reaction HfCp2* + H* → Hf(Cp)* + CpH* on Hf/N-terminated HfN(100) by optB88-vdW//rev-vdW-DF2 (remark: the same calculation in rev-vdW-DF2 missed its lab check; only an estimate, as no saddle converged) → activation energy relative to the separately adsorbed reactants 2.83 eV
atomic F on the ferromagnetic Co(0001) surface, 2.1 F atoms/nm², most stable site by rev-vdW-DF2 → signed vertical distance of F above the clean slab's top atoms 1.49 Å, nearest-neighbor F–Co distance 2.06 Å, net Bader charge of F -0.67 e, change in slab magnetic moment Δμ 0.5 μB
α-quartz SiO$_2$(10$\bar{1}$0) surface with 7.6 vicinal silanols/nm², band of the Si-O stretch of OH bonded to Si (mixed with the motion of the slab's own bonds; bend of OH bonded to Si; the 2nd highest in wavenumber of 3 such; 2 modes per cell) at the reacting site after the step O-H* + HfCl4 → O-HfCl3* + HCl, supercell cross-section 1.3 nm² by r2SCAN+rVV10 (remark: such values missed their lab check in r2SCAN+rVV10; the product may have lower forms; less sure, as it couples to atoms that were held) → ν̃_harm of the band's lowest-wavenumber component 925 cm⁻¹, harmonic frequency ω of the band's highest-frequency mode 939 cm⁻¹, harmonic vibrational frequency for an electric field normal to the surface 939 cm⁻¹, harmonic wavenumber ν̃ probed by an in-plane electric field 926 cm⁻¹
initially bare cubic TaN(100), after adsorbing 10.4 F per nm², reaction HF(g) → F(surface) + 1/2 H2(g), 0.77 nm² cell by rev-vdW-DF2//r2SCAN+rVV10 (remark: not checked against measurements; r2SCAN+rVV10's magnetism here may be an artefact; the starting surface has a lower form) → average reaction energy from zero to this coverage -1.70 eV
amorphous Ga-Zn oxide (Ga:Zn = 1:2), Ga atom (with a share of the trapped electrons; neighbours O at 1.89, 1.89 and 2.06 Å; nearest metal Zn at 2.52 Å; 1.95 Å from the defect) at an O vacancy (charge 0; the missing O was bonded to 2 Ga and 1 Zn; nearest metals Zn at 1.5 Å, Ga at 1.9 Å, Ga at 2.4 Å, Zn at 3.2 Å and Zn at 3.4 Å) by r2SCAN ΔSCF (remark: not checked against measurements; a learned potential made the glass) → Ga 2p core-level shift (CLS) from the mean Ga binding energy in the pristine film -0.51 eV
a-InGaZnO$_4$ terminated by OH at an areal density of 6.9 nm⁻², band of the O-H stretch of hydrogen-bonded OH bonded to Ga and In (one mode per cell) at the reacting site before the step O-MoO2Cl* + H2O → O-MoO2(OH)* + HCl (earlier: MoO2Cl2 binds at O-H and loses Cl as HCl), supercell cross-section 1.2 nm² by GGA-PBEsol (remark: one small patch, and a learned potential made the glass) → mean bond length ⟨r⟩ of the stretching bonds 1.003 Å
reaction Cu(P(CH3)3)(acac)* → Cu(P(CH3)3)* + acac* on Al-terminated θ-CuAl2(001) precovered with 15.9 Al per nm², 1.83 nm² cell, acac: acetylacetonate by harmonic transition-state theory on rev-vdW-DF2 (remark: this method missed its lab check on clean surfaces' barriers; an adsorbed state may be short-lived; the saddle has no imaginary mode on a rigid slab; may be too fast, as any rise to the separated fragments isn't counted) → log10(k$_1$/s⁻¹), forward step, T = 200 °C 13.0, log10(k$_1$/s⁻¹), forward step, T = 300 °C 13.1, log10(k$_1$/s⁻¹), forward step, T = 400 °C 13.1
GaAl3P4 (P-43m), interstitial Pd, an ordered alloy by DD-RSH-CAM (remark: a lower state may be missing; less sure for a partly filled d or f shell; this method missed its lab check) → donor level (0/+) above E$_v$ 0.26 eV, donor ionization energy (0/+) 2.20 eV
Mg on Ga's site near the interface of amorphous HfO2 on amorphous InGa3Zn2O8, 0.5 Å into the amorphous InGa3Zn2O8 from interface 2, at a site bonded to 4 O by HISS (remark: one site in one model; shallow levels aren't counted) → stable charge state q at E$_F$ = E$_V$ (amorphous InGa$_3$Zn$_2$O$_8$) 1 e, defect charge state with the Fermi level at the conduction band edge of amorphous InGa$_3$Zn$_2$O$_8$ -1 e
monoclinic ZrO$_2$ (P2$_1$/c, #14), pair made of chlorine replacing oxygen and lanthanum replacing zirconium, charge -1, spin 1/2, on the O site with 3 Zr at a mean 2.09 Å, about C1 symmetry, nucleus: Zr with 6 O at 2.05 to 2.30 Å and 1 Cl at 2.49 Å, with the most spin by PBEsol on HSE06 geometries (remark: hardly checked against measurements for such a metal; much of the isotropic part may be the PAW potential's error; the isotropic part is numerically unsure by about 3 MHz; the orbital term is left out, and may be large; the isotropic part lacks core polarization) → a$_{iso}$(⁹¹Zr) 35.8 MHz
unmodified platinum (111), ordered monolayer of the sulfonic acid C18H38O3S (R-SO3H → RSO3* + ½ H2, R = octadecyl), molecules packed at 3.75 per nm², 1 to a cell by rev-vdW-DF2 (remark: not checked against measurements) → per-molecule reaction energy ΔE$_r$ (from the uncoated surface and gaseous reactant, ΔE$_r$ < 0 favorable) -1.93 eV, area-normalized reaction energy with respect to the uncoated substrate and the vapor (negative values favorable) -7.2 eV/nm², work function of the surface without the monolayer 5.99 eV
Mg_3 cluster on a 1T-PtSe$_2$ monolayer by r2SCAN+rVV10 (remark: this method missed its lab check; reactions weren't searched for, so a lower one may exist) → energy of the surface-bond-breaking configuration relative to the lowest-energy intact configuration -4.29 eV